DFT results

Q: What does GGA-PBEsol give for a freestanding sheet of Bi4Sb2Se9 (remark: doubtful: the cell and its end members may not have kept one structure)?
A: The mixing energy relative to isostructural Sb2Se3 and Bi2Se3 sheets is -1.775 meV per atom.